DFT results

LDA run on Hf3Zr5N8 (P-6m2), P-6m2 order with 12% unlike pairs finished: formation energy = -2.16 eV/atom
PET-OMat-S (machine-learned potential) run on trigonal HfSiC₂ (P3m1, No. 156) finished: formation energy = -0.10 eV/atom
PBEsol run on NaLiLa2Hf4O12 (P1) finished: formation energy = -3.39 eV/atom
LDA run on tetragonal K₂TaNbO₆ (P4mm, No. 99) (remark: doubtful: it includes the strain energy of another functional's geometry) finished: formation energy = -3.06 eV/atom
PET-OMat-S (machine-learned potential) run on monoclinic Hf₂TaNb₂C₅ (C2/m, No. 12) finished: formation energy = -0.77 eV/atom
MACE-MPA-0 (machine-learned potential) run on monoclinic Ga₄Al₃N₄As₃ (Cm, No. 8) (remark: doubtful: it relaxed to a cell whose proportions differ from the given one's by over 8%) finished: formation energy = -0.48 eV/atom
PBEsol run on cubic WNbCo₄ (F4̄3m, No. 216) finished: formation energy = -0.10 eV/atom
PET-OMat-S (machine-learned potential) run on rhombohedral ordered In₀.₇₅Ga₀.₂₅As (R3m, No. 160) finished: formation energy = -0.24 eV/atom
MACE-MPA-0+D3(BJ) (machine-learned potential) run on rhombohedral InGaAl₂O₆ (R3, No. 146) finished: formation energy = -2.57 eV/atom
PBEsol+D3 run on CdHgSTe (P3m1) finished: formation energy = -0.29 eV/atom
PBE+U run on monoclinic KCoGe₃O₈ (C2, No. 5) finished: formation energy = -1.96 eV/atom
PBE+U run on Rb4MnCo3F12 (Cmmm) finished: formation energy = -2.72 eV/atom
PBEsol run on rhombohedral FeCo₂Au₄ (R3̄m, No. 166) finished: formation energy = 0.26 eV/atom
r2SCAN run on ZrNbC2 (R-3m) (remark: doubtful: it includes the strain energy of another functional's geometry) finished: formation energy = -0.90 eV/atom
PET-MAD-S 1.6 (machine-learned potential) run on monoclinic W₂Mo₂Ge₃Si₅ (Pm, No. 6) finished: formation energy = -0.21 eV/atom
r2SCAN run on trigonal YGa₂N₃ (P3̄m1, No. 164) finished: formation energy = -0.63 eV/atom
LDA run on orthorhombic Nb₃W₃Al₂ (Pmm2, No. 25) finished: formation energy = -0.15 eV/atom
MACE-MPA-0 (machine-learned potential) run on rock-salt GeSe (Fm3̄m, No. 225) (remark: doubtful: it includes the strain energy of another functional's geometry) finished: formation energy = -0.22 eV/atom; vs lab value: GeSe (Pnma): formation enthalpy = -50.3 kJ/mol (298.15 K, fluorine combustion calorimetry)
PBEsol run on cubic CoNiSi₄ (Fd3̄m, No. 227) (remark: doubtful: it includes the strain energy of another functional's geometry) finished: formation energy = -0.55 eV/atom
rVV10 run on trigonal ordered In₀.₂₅Ga₀.₇₅S (P3m1, No. 156) finished: formation energy = -0.70 eV/atom
PBE+U run on orthorhombic Ag₂Mn₂Si₂O₇ (Ama2, No. 40) finished: formation energy = -2.17 eV/atom
PBEsol run on Au3PdSn4 (P-3m1) finished: formation energy = -0.30 eV/atom
MACE-MPA-0 (machine-learned potential) run on Co2PtNi5 (Cmmm) finished: formation energy = -0.01 eV/atom
PBE run on cubic PbSrHfZrO₆ (F4̄3m, No. 216) finished: formation energy = -2.89 eV/atom
r2SCAN run on theta-TaN (P-6m2) finished: formation energy = -1.33 eV/atom; vs lab value: TaN (phase not stated): formation enthalpy = -252 kJ/mol (298 K)
PET-MAD-S 1.6 (machine-learned potential) run on monoclinic TiZrTaNbS₈ (P2/m, No. 10) (remark: doubtful: it includes the strain energy of another functional's geometry) finished: formation energy = -1.40 eV/atom
PBE+U run on tetragonal BaMn₂Al₂O₆ (I4̄2m, No. 121) finished: formation energy = -2.57 eV/atom
vdW-DF-C09 run on tetragonal Ba₂ZrNbO₆ (P4/mmm, No. 123) (remark: doubtful: it includes the strain energy of another functional's geometry) finished: formation energy = -3.52 eV/atom
PET-OMat-S (machine-learned potential) run on tetragonal MnFe₄Co₂Ni₃ (P4mm, No. 99) finished: formation energy = -0.01 eV/atom
vdW-DF-cx run on orthorhombic HfNb₃O₈ (Pmm2, No. 25) (remark: doubtful: it includes the strain energy of another functional's geometry) finished: formation energy = -2.85 eV/atom
PET-OMat-S (machine-learned potential) run on orthorhombic Cd₂MgZnTe₄ (Aem2, No. 39) finished: formation energy = -0.56 eV/atom
PBEsol run on Cu2ZrWO6 (R-3) finished: formation energy = -1.97 eV/atom